Computed values

Q: What does HSE06 give for indium antimonate (space group F-43m, #216)?
A: The computed band gap is 3.7 eV.

Task: estimate the HSE06 result for ScZrMo4 (space group F-43m).
Answer: computed band gap 0.0 eV

Task: estimate the PBEsol result for Mn2GaSi (space group P4/mmm, #123).
Answer: computed band gap 0.0 eV

Q: What does GLLB-SC give for Na2GeN2 (space group I4/mmm) (+0.75% biaxial strain in the (100) plane)?
A: The computed band gap is 2.1 eV.

Task: estimate the HSE06 result for polar orthorhombic zirconium dioxide.
Answer: computed band gap 5.5 eV
In the lab, ZrO2 (phase not stated) shows a band gap of 6.0 eV (298 K).

Task: estimate the HSE06 result for ordered In0.5Ga0.5P (space group P3m1, #156) (uniaxial strain ∥ [1-100]: -2.25%, transverse dimensions constant).
Answer: computed band gap 1.5 eV
Measurements on unstrained In0.5Ga0.5P (alloy, F-43m) find a band gap of 1.9 eV (298 K, direct, random alloy (disordered Ga/In)).

Q: What does DD-r²SCANH give for KLi2VSe4 (space group I-42m, #121)?
A: The computed band gap is 2.2 eV.

Q: What does PBEsol0 give for ordered In0.2Al0.4Ga0.4P0.2As0.8 (space group Cm, #8)?
A: The computed band gap is 2.5 eV.

Task: estimate the HISS+SOC result for Mo4W5 (space group P-3m1, #164) ([1-100]–[0001] shear strain: +4.5%).
Answer: computed band gap 0.0 eV

Q: What does GLLB-SC give for NbTe2Br2 (space group P-1) (+3% biaxial strain in the (001) plane)?
A: The computed band gap is 1.0 eV.

Q: What does HSE06 give for TiMo3C2P2 (space group P3m1, #156)?
A: The computed band gap is 0.0 eV.

Task: estimate the r²SCANh result for In2Al3As3P2 (space group Imm2) (at 2 GPa).
Answer: computed band gap 2.1 eV